{"formula": "amorphous 5:1:6 indium-gallium-zinc oxide", "case": "H atom (of a hydroxyl; nearest O at 0.969 and 2.35 Å; its O has In at 2.19 Å (which has 5 O), In at 2.19 Å (6 O), In at 2.25 Å (5 O)) at interstitial H (charge +1; as a hydroxyl; nearest metals In at 2.5 Å, In at 2.6 Å, In at 2.7 Å, Ga at 2.7 Å and Zn at 3.0 Å)", "xc": "LAK on r2SCAN geometries", "remark": "such values missed their lab check, which had only other elements; a learned potential made the glass", "quadrupole coupling C_Q of ²H [MHz]": 0.292, "field-gradient asymmetry η": 0.03}
{"formula": "β-Si3N4", "case": "C replacing N next to B replacing Si (C_N–B_Si), on the N site with 3 Si neighbours at a mean 1.74 Å, net spin 1 μB at charge -1 and 0 μB at charge -2, in a metastable form at charge -1", "xc": "DD-r2SCAN", "remark": "the pair isn't bound at some charges; such values missed their lab check", "relaxation energy (charge -1, from the geometry of charge -2) [eV]": 0.83, "Huang Rhys factor (charge -1, from the geometry of charge -2)": 9.6, "effective phonon energy (charge -1, along the -1/-2 configuration coordinate) [meV]": 77, "relaxation energy (charge -2, from the geometry of charge -1) [eV]": 0.81, "Huang Rhys factor (charge -2, from the geometry of charge -1)": 9.3, "effective phonon energy (charge -2, along the -1/-2 configuration coordinate) [meV]": 78}
{"formula": "amorphous 1:2:1 indium-gallium-zinc oxide", "case": "13 O atoms (those within 4 Å of the defect) at an O vacancy holding one H (charge -1; as H on metal; the missing O was bonded to 1 In and 2 Zn; nearest metals Zn at 1.7 Å, Zn at 1.9 Å, In at 2.3 Å, Ga at 3.3 Å and Ga at 3.7 Å)", "xc": "r2SCAN meta-GGA", "remark": "not checked against measurements; a learned potential made the glass; metals trap two of the electrons, and in HSE06 such forms are almost never as stable as charge +1; without the cell's charged background, about 0.2 eV higher per unit of positive charge", "mean initial-state O 1s binding-energy shift (relative to the same atoms without the defect) [eV]": 0.11}
{"formula": "gallium nitride (GaN)", "case": "S replacing N next to Fe replacing Ga (S_N–Fe_Ga), in its lowest form at each charge", "xc": "HSE06 hybrid DFT", "remark": "not checked against measurements", "change in formation energy at a hydrostatic volume change of -1.5% (charge +1, Fermi level at the valence band top) [meV]": 249, "change in formation energy at a hydrostatic volume change of +1.5% (charge +1, Fermi level at the valence band top) [meV]": -242, "change in formation energy at -2% biaxial strain in the (001) plane (charge +1, Fermi level at the valence band top) [meV]": 614, "change in formation energy at +2% biaxial strain in the (001) plane (charge +1, Fermi level at the valence band top) [meV]": -461, "change in formation energy at -1% strain under uniaxial stress along [100] in the most favourable orientation (charge +1, Fermi level at the valence band top) [meV]": 139, "change in formation energy at +1% strain under uniaxial stress along [100] in the most favourable orientation (charge +1, Fermi level at the valence band top) [meV]": -68}